First-principles data

TASK run on B2NP in P-4m2, at 2 GPa finished: theoretical band gap = 0.7 eV